Computed values

Calculations on AsOSc<sub>2</sub> [R-3m] with DFT-LDA yield a density of states within about 0.2 eV of the Fermi level of 0.442 states/eV per atom and a mean Fermi velocity of 4.297 10⁵ m/s.

With PET-OMAD-S+D3(BJ) (machine-learned potential), we obtain for Na2HgCl2Br2 [C2] (remark: without LO-TO splitting) a highest zone-center phonon of 220 cm-1.

Calculations on Ca<sub>2</sub>N<sub>3</sub>V [C2/c] with HSEsol (remark: without LO-TO splitting) yield a highest zone-center phonon of 820 cm-1.

With MACE-MPA-0 (machine-learned potential), we obtain for Cd<sub>3</sub>PbS<sub>4</sub> [Pm-3m] a bulk modulus of 62 GPa.